Computed values

V5MnSi2 (space group P-4m2) by DFT (LDA) (remark: doubtful: the average over energy may be far from the value at the Fermi level itself, and can even change the other way) → electronic density of states near the Fermi level (within about 0.4 eV) 0.893 states/eV per atom
FeRu3Ga2 intermetallic (space group Amm2) by DFT (r2SCAN) → electronic density of states near the Fermi level (within about 0.4 eV) 0.602 states/eV per atom, spin polarization around the Fermi energy 8.84 %, maximum local spin moment 3.027 Bohr magnetons, energy relative to the composition-weighted average of Fe2Ga and Ru2Ga in their Cmcm forms -47.71 meV per atom
LaFeAl11 intermetallic (space group P-1), Al_i⁰, supercell size: 26 atoms by DFT (r2SCAN) → maximum atomic displacement in the host lattice 1.821 Å
Bi2Sb2S3Te3, Cd substituting for Bi in a sheet, 1 in 4 by DFT-PBEsol (remark: doubtful) → substitution energy 0.2 eV
(100) Sr2NiO3Cl surface (space group P4/nmm), 5.7 Å thick film by hybrid DFT (HSE06) → electronic density of states near the Fermi level (within about 0.2 eV) 0.069 states/eV per atom, spin polarization around the Fermi energy -19.17 %, maximum local spin moment 1.224 Bohr magnetons
sodium gallium bromide NaGaBr4 (space group Pnma) by hybrid DFT (HSE06) → cell parameter a 14.06 Å, unit cell dimension b 7.669 Å, c lattice constant 7.797 Å
W2RuPt intermetallic (space group I4/mmm), (100) surface, 3.9 Å thick film by DFT (r2SCAN) → WF 4.5 eV
Co2Ni2Cu intermetallic (space group P-3m1) by optPBE-vdW (remark: doubtful: it includes the strain energy of another functional's geometry) → E_form 0.0 eV atom⁻¹
Fe2Pd6Ag, (001) film, about 8 Å thick (on the ordered crystal's own axes) by rev-vdW-DF2 → net spin moment 1.0 μB per atom
RhAl8 (space group I4/mmm) by hybrid DFT (HSE06) → electronic density of states near the Fermi level (within about 0.2 eV) 0.415 states/eV per atom
Ni4AgAl5 intermetallic (space group P4/mmm), (110) surface, 8.1 Å thick film by DFT (LDA) → electronic density of states near the Fermi level (within about 0.2 eV) 0.459 states/eV per atom
ZnTa2O6 (space group P42/mnm), Sc substituting for Ta, 1 in 8 by DFT-PBEsol (remark: doubtful) → total magnetic moment per cell 0.151 Bohr magnetons, maximum local spin moment 0.022 Bohr magnetons
Ta5Al intermetallic (space group P2/m) by mBEEF → calculated bandgap energy 0.0 eV
BaPbAl4S8 (space group P422) by DFT (r2SCAN) → E_form -1.4 eV atom⁻¹
MgSnC2O6 (space group R-3), neutral O vacancy, 40-atom cell, from the pure elements by DFT-PBEsol → formation enthalpy 4.7 eV
yttrium manganese platinum silicide Y2MnPt3Si4 (space group P-4m2), Ni_Mn, on 1 of 4 sublattice sites by PBEsol+DMFT → max. long-lived d moment (PM state) 2.991 Bohr magnetons, largest instantaneous d-shell magnetic moment 3.273 Bohr magnetons
titanium gallium carbide Ti10Ga6C (space group P-31m), Zn_Ga, on 1 of 18 sublattice sites by DFT (r2SCAN) → electronic density of states near the Fermi level (within about 0.4 eV) 0.861 states/eV per atom
cesium bismuth fluoride CsBi2F7, slab model of the (100) surface, around 7 Å in thickness, indices relative to the ordered structure's axes, outermost F exchanged for Br by hybrid DFT (HSE06) → calculated bandgap energy 4.5 eV
mercury sulfide HgS (space group Pmn2_1), (100) surface, 15.3 Å thick film by HSEsol → fraction of incident light absorbed by the unsupported film at 589 nm 2.210 %, fraction of incident light absorbed by the unsupported film at 193 nm 23.86 %
ZnGa4Al5 (space group P2/m), (110) surface, 8.1 Å film by HSEsol (remark: doubtful) → electronic density of states near the Fermi level (within about 0.2 eV) 0.341 states/eV per atom
Hf6Si2P (space group P-62m) by hybrid DFT (HSE06) (remark: doubtful: it includes the strain energy of another functional's geometry) → E_form -0.9 eV atom⁻¹
Ga7P3As3Sb (space group Cm), As_i⁰, 42-atom simulation cell, with respect to the elemental phases by DFT-PBEsol → formation enthalpy 2.5 eV
Y9ZnGa2 intermetallic (space group Cmmm) by PET-MAD-S 1.6 (machine-learned potential) → volume 28 Å³/atom
Si7C5Ge2 (space group Imm2) by DFT (r2SCAN) → electronic density of states near the Fermi level (within about 0.4 eV) 0.116 states/eV per atom